[TASK] near-interfacial nitrogen vacancy in the Al₂SiO₅/GaN(0001) system, 6.1 Å inside GaN from its N-polar (0001̄) interface with Al₂SiO₅ (interface 2), bonded to 4 Ga (remark: one site in one model; shallow levels aren't counted): thermodynamically stable charge state for EF at the GaN valence band maximum = 3 e, stable charge state at the CBM of GaN = -1 e